Computed values

HSE06 gives Bi8In4Nb3TcO28 (P1) a theoretical band gap E<sub>g</sub> of 2.20 eV.
r2SCAN+rVV10 predicts that CdGaSbTe (R3m) has a theoretical band gap E<sub>g</sub> of 0.33 eV.